First-principles data

With PET-OMat-S (machine-learned potential), we obtain for PbGeC₂ [P4̄m2, #115] (uniaxial strain ∥ [110]: +1%) an energy relative to the unstrained cell of 0.788 meV/atom and a uniaxial stress, positive in tension of 1.618 GPa.
With PET-OMAD-S (machine-learned potential), we obtain for the bismuth indium nitride Bi₂InN₃ [Immm, #71] a formation energy of 0.5 eV per atom.
With GGA-PBE, we obtain for In₂NAs [R3m, #160] (-3% biaxial (0001) strain at constant perpendicular cell length) a lowest optical phonon at the zone centre (negative if imaginary) of 47.98 cm⁻¹.
With r²SCAN, we obtain for the vanadium niobium tantalum oxide VNb₂TaO₈ [Cmm2, #35] ((001) biaxial strain, ε = -1.5%) a calculated band gap of 0.0 eV.
With SCAN, we obtain for Te [Pm3̄m, #221] a density of states within about 0.2 eV of the Fermi level of 0.532 states/eV per atom and a mean Fermi velocity of 16.56 10⁵ m/s.
With GGA-PBEsol, we obtain for the titanium nickel silicide Ti₃NiSi₈ [Cmmm, #65] (constrained to the Co₃NiSi₈ lattice) a density of states within about 0.4 eV of the Fermi level of 0.486 states/eV per atom.
Calculations on ordered In₀.₈Ga₀.₂N [Imm2, #44] with DFT-LDA yield a volume of 14 Å³ per atom.
With GGA-PBEsol, we obtain for spinel V₂LiO₄ (Imma input geometry) a calculated band gap of 0.0 eV.
With SCAN, we obtain for the lead zirconium ruthenium oxide Pb₂ZrRuO₆ [Fm3̄m, #225] a net magnetic moment of 0.0 μB per atom.
Calculations on Tl₂Cs₂BrCl₅ [I4mm, #107] (under uniaxial strain of -3.6% in the [100] direction, other dimensions fixed) with GGA-PBEsol yield an energy relative to the unstrained cell of 4.631 meV/atom and a uniaxial stress, positive in tension of -1.161 GPa.
With MACE-MPA-0 (machine-learned potential), we obtain for EuSrSeTe [R3m] an elastic constant C44 of 32.33 GPa, a Poisson's ratio (Hill average) of 0.233, a longitudinal speed of sound in a polycrystal of 3.611 km/s, a transverse speed of sound in a polycrystal of 2.132 km/s and an elastic Debye temperature of 218.9 K.
Calculations on Ga₃AlCdMgSe₈ [R3m, #160] with DFT-LDA yield a calculated smallest direct gap of 0.555 eV.
With r²SCAN, we obtain for SnTiO2Se [Pmm2] (remark: doubtful: it relaxed to a cell whose proportions differ from the given one's by over 8%) a volume of 18 Å³ per atom.
With PET-OMat-S (machine-learned potential), we obtain for intermetallic FeCo₂Au₄ [R3̄m, #166] a lowest optical phonon at the zone centre (negative if imaginary) of 27.72 cm⁻¹.
With GGA-PBE, we obtain for Al₂LuBO₆ [R32, #155] (remark: doubtful: it includes the strain energy of another functional's geometry) a formation energy of -2.6 eV per atom.
With DFT-LDA, we obtain for the yttrium scandium nitride YSc₄N₅ [I4/mmm, #139] a density of states within about 0.2 eV of the Fermi level of 0.028 states/eV per atom.